| Formula | System | Theory | Remark | Hole effective mass (harmonic mean over directions) [m_0] |
|---|---|---|---|---|
| cubic CaZrO3 | keeping the SrZrO3 lattice | TPSS | doubtful | 1.306 |